Simulation summary

r2SCAN+rVV10 run on RbLi2Br2Cl (Cmcm) finished: Li NQCC (absolute value) = 0.055 MHz, position of the highest-frequency peak in the lithium NQR spectrum = 0.029 MHz, bromine electric field gradient (V_zz) = -2.56 ×10²¹ V/m², bromine electric field gradient (EFG) asymmetry parameter = 0.36, Br NQCC (absolute value) = 19.1 MHz, position of the highest-frequency peak in the bromine NQR spectrum = 9.75 MHz
r2SCAN meta-GGA run on EuCu2SiS4 (I-42m) finished: minimum silicon–sulfur bond distance d_min = 2.12 Å, minimum copper–sulfur bond distance d_min = 2.37 Å, minimum europium–sulfur bond distance d_min = 2.93 Å
r2SCAN meta-GGA run on Hf₃Nb₃Al₂ (Pmmm) finished: ΔE_f = -0.2 eV/atom
r2SCAN+rVV10 shifted to the HSE06 gap run on Rb₃TmY₂Se₆ (C2/m) (remark: 4f levels left out) finished: optical absorption edge at 1 μm⁻¹ (direct transitions only) = 3.60 eV, calculated absorption onset energy minus bandgap = 0.83 eV, optical absorption edge at 10 μm⁻¹ (direct transitions only) = 3.66 eV, direct-transition absorption coefficient α(589 nm) = 0.00 per μm, photovoltaic efficiency limit of a 0.5 μm film from direct optical transitions = 0.7 %
r2SCAN meta-GGA run on LiNpBe₂H₈ (P3̄m1) finished: effective mass of electrons = 0.83 m0
r2SCAN meta-GGA run on LaPd₂Si (Cmcm) finished: La 5d projected DOS at the Fermi level (states/eV per La atom) = 0.84, La 4f projected DOS at the Fermi level (states/eV per La atom) = 0.083, Pd 4d projected DOS at the Fermi level (states/eV per Pd atom) = 0.24, Si 3p projected DOS at the Fermi level (states/eV per Si atom) = 0.58
r2SCAN+rVV10 run on P (Pm) finished: density-of-states mass m_d* for holes = 1.5 m0, N_V (300 K) = 4.7e+19 per cm³, energy separation ΔE to the next valence band = 0.75 eV
r2SCAN meta-GGA run on Ti₃B₂ (P4/mbm) finished: D(E_F) = 0.52 per eV per atom